At the HISS level, a freestanding sheet of InSb2S4F shows an electron affinity (EA) of 3.81 eV.
At the DFT-LDA level, the (100) surface of K2PtSb2 (space group Cmcm) (6.9 Å film) shows an ionization potential of 2.44 eV.